## cesium hexafluoromanganate(IV) in P-3m1, no. 164
mBEEF results
total magnetic moment per atom: 0.33 Bohr magnetons per atom

## Cu2FeAlO4 in P-31m
GAM results
total magnetic moment per atom: 0.62 Bohr magnetons per atom

## FeCo4Ni8 in C2/m, no. 12
HSE12 results
total magnetic moment per atom: 1.32 Bohr magnetons per atom

## CuS2O7 in P-1
GAM results
total magnetic moment per atom: 0.10 Bohr magnetons per atom

## Fe7Pd in I4/mmm, no. 139
r2SCAN+rVV10 results
total magnetic moment per atom: 2.47 Bohr magnetons per atom

## MnPdPtO6 in P312, no. 149
r2SCAN+rVV10 results
total magnetic moment per atom: 0.33 Bohr magnetons per atom

## Co5Ru2 in C2/m
N12 results
total magnetic moment per atom: 0.30 Bohr magnetons per atom

## CaCuCl4 in I4/mcm
AM05 results
remark: doubtful: the smearing may have much effect on the result
total magnetic moment per atom: 0.00 Bohr magnetons per atom

## NiPd4In in Cmmm, no. 65, at 6 GPa
r2SCAN+rVV10 results
total magnetic moment per atom: 0.18 Bohr magnetons per atom

## Ti5Te6Se2 in C2/m, on the lattice of Hf5Te6Se2
HSE06 results
remark: doubtful
total magnetic moment per atom: 0.15 Bohr magnetons per atom

## Ba2UMnS6 in Fm-3m, +1.5% uniaxial strain along [110], other dimensions held
HISS results
total magnetic moment per atom: 0.50 Bohr magnetons per atom

## FeCuSb2O6 in R3, no. 146
PBEsol results
total magnetic moment per atom: 0.50 Bohr magnetons per atom